{"formula": "isolated In adatom on Al(111) at an A step (square microfacet)", "xc": "transition-state theory on PBEsol with r2SCAN+rVV10's prefactor", "remark": "the same calculation in r2SCAN+rVV10 missed its lab check on barriers; the prefactor is assumed, and may be tenfold off", "exchange rate per path for step descent at 25 °C [s⁻¹]": 1.2e+09, "exchange rate per path for step descent at 100 °C [s⁻¹]": 4.5e+09, "exchange rate per path for step descent at 250 °C [s⁻¹]": 2.1e+10}
{"formula": "isolated Bi adatom on Cu(111) at an A step (square microfacet)", "xc": "transition-state theory on RPBE with r2SCAN+rVV10's prefactor", "remark": "the same calculation in r2SCAN+rVV10 missed its lab check on barriers; the prefactor is assumed, and may be tenfold off", "exchange rate per path for step descent at 25 °C [s⁻¹]": 1.3e+09, "exchange rate per path for step descent at 100 °C [s⁻¹]": 5e+09, "exchange rate per path for step descent at 250 °C [s⁻¹]": 2.4e+10}
{"formula": "Ru monomer at a triangular-microfacet B step of Ru(0001) with every third edge atom replaced by Si", "xc": "transition-state theory on r2SCAN+rVV10 with PBEsol's prefactor", "remark": "this method missed its lab check on barriers; the program warned about an electronic state; functionals disagree on its spin; the slab's magnetism may be an artefact; the added element's arrangement is assumed; the prefactor is assumed, and may be tenfold off", "exchange rate per path for step descent at 25 °C [s⁻¹]": 1.1e+09, "exchange rate per path for step descent at 100 °C [s⁻¹]": 5.5e+09, "exchange rate per path for step descent at 250 °C [s⁻¹]": 3.5e+10, "exchange rate per path for step descent at 400 °C [s⁻¹]": 9.7e+10}
{"formula": "lone Sn adatom at a step of Pt(100) whose edge runs along a close-packed row", "xc": "transition-state theory on PBEsol with r2SCAN+rVV10's prefactor", "remark": "the same calculation in r2SCAN+rVV10 missed its lab check on barriers; the prefactor is assumed, and may be tenfold off", "exchange rate per path for step descent at 25 °C [s⁻¹]": 6.6e-07, "exchange rate per path for step descent at 100 °C [s⁻¹]": 0.0036, "exchange rate per path for step descent at 250 °C [s⁻¹]": 65, "exchange rate per path for step descent at 400 °C [s⁻¹]": 15000}